Calculated properties

At the r2SCAN+rVV10 level, AlMe2Cl adsorbed on a free monolayer of MoSe2 (0.66 intact molecules per nm²) shows a shortest Al_ads–Se_surf bond distance of 2.86 Å and a maximum change in Al–Cl bond length upon adsorption of 0.027 Å.